Computed values

compound	case	functional	remark	core-level Co 2p3/2 binding energy (from the vacuum level of the adsorbate-free surface, calibrated to one measured line) [eV]
H-covered Si(100)-p(2×1) with all dimers doubly occupied (one H per dimer Si)	Co atom (in C3CoNO4; bonded to 3 C and N) of reacted Co(CO)3(NO) (inserted into a surface Si-Si bond), coverage = 0.85/nm2	HSE06 ΔSCF on r2SCAN+rVV10 geometries	its lab check passed, but had no case like this; its calibration, in a metal, may not carry over; other products may be lower; less sure, as electrons probably drifted into a level that the hole pulls down; less sure for a transition metal in a compound	785.52